DFT results

We ran HSE06 on La substituting for Zr complexed with Nb substituting for Zr in baddeleyite (ZrO₂) (charge -1, spin 1/2, about C1 symmetry, nucleus: O with 1 Nb at 2.15 Å and 3 Zr at 2.16 to 2.27 Å, 2.15 Å from the atom with the most spin) and found that its ¹⁷O A-tensor eigenvalue of smallest magnitude is 4.03 MHz, its principal component of A(¹⁷O) with the second-largest magnitude is -4.56 MHz, its ¹⁷O HFC principal value A_ii (greatest in magnitude) is 5.09 MHz and its A_iso^core(¹⁷O) is 1.04 MHz.

When B substituting for Si complexed with an interstitial Na atom in α-quartz SiO₂ [No. 154] (charge -1, spin 1/2, about C1 symmetry, nucleus: O with 2 Si at 1.62 to 1.63 Å, 3.26 Å from the atom with the most spin) is calculated with HSE06 (remark: this charge is never the stable one), the ¹⁷O A-tensor eigenvalue of smallest magnitude is -17.1 MHz, the principal component of A(¹⁷O) with the second-largest magnitude is -17.2 MHz, the ¹⁷O HFC principal value A_ii (greatest in magnitude) is -25.2 MHz and the A_iso^core(¹⁷O) is 1.58 MHz.